Calculated properties

We ran r²SCAN on interstitial Ge near the interface of HfO2/SiO2 on Si0.75Ge0.25(001) strained to Si (2.3 Å into the amorphous SiO2 from interface 4, the lower (001) face of Si0.75Ge0.25 against SiO2, bonded to 3 O at charge +2, bonded to 1 H + 1 O + 1 Si at charge 0, Fermi level at the VBM of Si0.75Ge0.25, against Ge) (remark: one site in one model; not checked against measurements) and found that its defect formation energy in charge state +2 is 2.83 eV and its defect formation energy in charge state +1 is 2.49 eV.
We ran HISS on interstitial O near the interface of amorphous HfO2 on amorphous SiO2 (1.0 Å into the amorphous HfO2 from interface 2, bonded to 2 Hf + 1 O at charge +2, bonded to 2 Hf + 1 Si at charge -2, Fermi level at the VBM of amorphous HfO2, against O2 molecules) (remark: one site in one model; the defect moves or rebonds away from this site; not converged with the cell's size; not checked against measurements) and found that its defect formation energy in charge state -2 is 6.10 eV.
When O_i near the a-ZrO2/a-Al2O3 interface (5.5 Å inward from interface 1 in amorphous Al2O3, bonded to 2 Al + 1 O at q = 0 and to 4 Al at q = -2, Fermi level at a-ZrO2 VBM, chemical potentials from O2 molecules) is calculated with HSE06 (remark: one site in one model; includes a wider rearrangement of the stack; not checked against measurements), the defect formation energy in charge state -1 is 3.17 eV and the defect formation energy in charge state -2 is 4.95 eV.
When a vacant As site close to the coherent, pseudomorphic Al0.25Ga0.75As/GaAs(001) interface (9.2 Å into the GaAs from interface 1, at a site bonded to 4 Ga, Fermi level at the VBM of GaAs, against grey As) is calculated with r²SCAN (remark: one site in one model; not checked against measurements), the defect formation energy in charge state +3 is 3.81 eV, the defect formation energy in charge state +2 is 3.65 eV, the defect formation energy in charge state +1 is 3.25 eV, the defect formation energy in charge state 0 is 3.74 eV and the defect formation energy in charge state -1 is 4.15 eV.